Simulation summary

Zr₃PtNiAgAl₃ in P6̄ | MACE-MPA-0 (machine-learned potential) | volume: 17.6 Å³ per atom
SrMnNiGe₂ in F222, atomic ordering with I4̄m2 symmetry | HSE | density of states within about 0.4 eV of the Fermi level: 0.358 states/eV per atom | spin polarisation near the Fermi level: 22.10 % | largest spin moment on one atom: 3.984 μB
ordered CsI₁.₅Br₀.₅ in C2/m | GGA-PBEsol | mean distance from the Cs site to its 6 nearest neighbours: 3.808 Å
CdHfN₂ in I4₁/amd | TM | mean electron effective mass: 0.21 electron masses